Simulation summary

According to HSE06 + one-dimensional multiphonon theory, the In_Zn–Hᵢ pair in wurtzite zinc oxide in No. 186 (net spin 1 μB at charge +1 and 0 μB at charge 0, in a metastable form at charge 0) (remark: one charge is never the lowest (negative U); the pair isn't bound at some charges; near or past the s-wave limit, so it only shows fast capture; such values missed their lab check badly, and real capture can be far faster) has a direct NMP electron capture cross section, 300 K, charge state +1 of 3.7e-13 cm², a direct NMP electron capture cross section, 150 K, charge state +1 of 4e-13 cm², a direct NMP electron capture cross section, 450 K, charge state +1 of 3.5e-13 cm², an electron trapping coefficient at 300 K via direct multiphonon emission, trap charge state +1 prior to capture of 8.8e-06 cm³/s and an apparent activation energy for thermally activated electron capture, from σn(T) near 300 K, capture at charge +1 of 0.00 eV. According to r2SCAN meta-GGA, an O atom (bonded to 1 Ga and 3 Zn; 2.64 Å from the defect) at an O vacancy with one H 2.1 Å away (charge -1; as H on metal; the missing O was bonded to 2 Ga and 1 Zn; the metals nearest to the vacant site are Ga at 1.6 Å, Zn at 1.9 Å, Ga at 1.9 Å, Ga at 2.7 Å and Zn at 3.4 Å) in amorphous In-Ga-Zn oxide (In:Ga:Zn = 2:1:1) (remark: not checked against measurements; a learned potential made the glass; it may ionize in a larger cell; metals trap two of the electrons, and in HSE06 such forms are almost never as stable as charge +1; without the cell's charged background, about 0.2 eV higher per unit of positive charge; with the core hole its sign may differ) has an initial-state oxygen 1s core-electron binding energy minus its mean value in the film without defects of 0.26 eV and an initial-state O 1s core-level binding energy shift relative to the same atom in the defect-free structure of -0.27 eV. At the HSE06-D3(BJ)//r²SCAN+rVV10 level, the ligand transfer F* + SiHCl(CH3)2 → H* + SiFCl(CH3)2, which hands H to a top Ga atom (originally bonded to 5 F) on GaF3(01-12) at its fivefold site (2.01 nm² cell) (remark: not checked against measurements) shows an E_ads before reaction (negative = bound) of -1.09 eV, a reaction energy from the separated reactants to the separated products of -0.17 eV, a reaction energy from the separated reactants to the adsorbed products, before desorption of -0.75 eV and an energy change on desorption of the gaseous product of 0.58 eV. According to LAK on r²SCAN geometries, a Zn atom (bonded to 5 O; 3.44 Å from the defect) at an O vacancy holding one H (charge +1; as H on metal; the missing O was bonded to 2 Ga and 1 Zn; nearest metals Ga at 1.9 Å, Ga at 1.9 Å, Zn at 2.3 Å, Zn at 3.6 Å and Zn at 3.7 Å) in a-In–Ga–Zn–O with cation ratio In:Ga:Zn = 1:4:1 (remark: such values missed their lab check; a learned potential made the glass) has a ⁶⁷Zn quadrupole coupling C_Q (eQV_zz/h) of 24.7 MHz. At the RPBE//rev-vdW-DF2 level, Ir(C₂H₄)₂(acetylacetonate) adsorbed on the Ir(211) surface pre-covered by 7.7 CO species per nm² (1.82 nm² cell, acac: acetylacetonate) (remark: the same calculation in rev-vdW-DF2 missed its lab check on clean surfaces) shows an E_ads (negative if bound) of 2.95 eV. According to r2SCAN meta-GGA, La on Zr's site in Zr in P63/mmc (remark: not checked against measurements) has a La defect formation energy (reference: elemental bulk La) of 0.78 eV. According to r²SCAN+rVV10 with HSE06 band edges, interstitial Al in BiSbTe3 in P2/m (an ordered alloy, with the pure elements as reservoirs) (remark: an unsure finite-size correction; a lower state may be missing; not checked against measurements) has an E_form (EF at midgap) of 0.12 eV and a favored charge state for the Fermi level at the gap center of 3 e. At the r2SCAN meta-GGA level, N on O's site near the interface of SiO2 on Si(001) (5.5 Å into the amorphous SiO2 from interface 2, at a site bonded to 2 Si) (remark: one site in one model; one charge is only metastable; the same calculation in HSE06 missed its lab check) shows a thermodynamic transition level ε(0/-1) relative to the Si valence band maximum of -0.16 eV. At the r2SCAN meta-GGA level, an O vacancy with added N near the interface of monoclinic HfO₂(001) on amorphous SiO₂ (1.5 Å into the monoclinic HfO2 from interface 1) (remark: one site in one model; a lower state of another sort isn't counted; the defect moves or rebonds away from this site; includes a wider rearrangement of the stack; not checked against measurements) shows a binding energy (positive if bound) relative to a free N atom (Fermi level at the VBM of monoclinic HfO2) of 3.58 eV. At the r²SCAN+rVV10 level, the reaction Si-O + H2S → Si-SH + H-O of one molecule with one Si-O bond in amorphous SiOCN with 11% H (modelled as Si40O40N18C10H14) (at one 1.63 Å bond picked for a low transition state, with the attacked Si bonded to 4 O, and the leaving O to 2 Si at an angle of 144° to the bond) (remark: this method missed its lab check on reaction energies; the glass is a bond-switching model) shows a ΔGr (T = 25 °C, pi = 1 bar for every gas) of 0.67 eV, a ΔGr (T = 400 °C, pi = 1 bar for every gas) of 1.29 eV and a ΔGr (T = 900 °C, pi = 1 bar for every gas) of 2.06 eV. At the LC-ωPBE-D3(BJ)/SMD//B3LYP-D4 level, Si(NH₂)₂(OH)-N(SiH₃)₂ + HO₂⁻ (O-O intact) in aqueous solution, Si-N bond cleavage (silicon nitride cluster model) (3 further explicit waters, etchant at 1 mol/L, associative path) (remark: this method missed its lab check) shows a Gibbs free energy of the reactant complex relative to the separated reactants at 25 °C of 0.5 kJ mol⁻¹, a G(TS1) − G(separated reactants) for Si–O formation at 25 °C of 49.9 kJ mol⁻¹, a free energy of intermediate 1 (adduct) at 25 °C with respect to the separated reactants of 4.5 kJ mol⁻¹, a Gibbs free energy change from the separated reactants to the second intermediate, an adduct, at 25 °C of 52.9 kJ mol⁻¹, a Gibbs free energy change from the isolated reactants to transition state 3 (silicon–nitrogen bond scission) at 25 °C of 58.0 kJ mol⁻¹ and a relative Gibbs energy of the post-reaction complex (25 °C, separated reactants as zero) of -21.3 kJ mol⁻¹. According to optB88-vdW on rev-vdW-DF2 geometries, an ordered monolayer of the sulfonic acid C6H6O3S (R-SO3H → RSO3* + ½ H2, R = phenyl) on bare Ta(110) surface (remark: not checked against measurements; a small difference, which magnifies errors; at one density or more, a packing with broken molecules is lower, so the layer may not last) has an incremental reaction energy per added molecule (4.35 → 5.21 nm⁻², negative if exothermic) of -0.1 eV. According to r²SCAN on r²SCAN+rVV10 geometries, one HF molecule in As₂Se₃ with an amorphous structure (at one cell's lowest site, centred 3.04 Å from the nearest atom of the undisturbed glass, closest contact H to Se 2.23 Å) (remark: not checked against measurements; a learned potential made the glass) has an incorporation energy E_inc (free-gas reference, negative means bound) of -0.41 eV. According to ωB97M-V/C-PCM//B3LYP-D4, the aqueous cleavage of the Si-N bond of Si(OH)3-NHSiH3 (a cluster model of silicon nitride) by OH⁻ (6 further explicit waters, etchant at 1 mol/L, an alternative to the lowest path found, associative path) (remark: this method missed its lab check; ωB97M-V's Si-N barriers are far below those from measured etch rates) has a Gibbs free energy barrier at 25 °C (largest rise from the reactants or any preceding minimum) of 67.7 kJ mol⁻¹. At the HSE06 ΔSCF on r²SCAN+rVV10 geometries level, a C atom (in C4H11HfO2; bonded to 2 H, O and C; one of 2 alike) of the adsorbed product of the step O-Hf(OEt)3* → O-HfH(OEt)2* + MeCH=O (earlier: Hf(OEt)4 monomer binds at O-H and loses OEt as EtOH) on α-cristobalite SiO2(101) with 4.9 single silanols per nm² (coverage 0.61 per nm²) (remark: not checked against measurements; the product may have lower forms) shows a core-level C 1s binding-energy shift (relative to C bonded to 2 H, O and C in gaseous Hf(OEt)4) of 0.03 eV. According to rev-vdW-DF2, SiH₂Cl₂(ads) → SiH₂Cl(ads) + Cl(ads) over EtCp-precovered (1.9 per nm²) Ni/Si-terminated NiSi(111) (1.54 nm² cell) (remark: this method missed its lab check on clean surfaces' barriers; only an estimate, as no saddle converged) has an Ea of the reverse step, with the products adsorbed apart as the reference of 1.43 eV.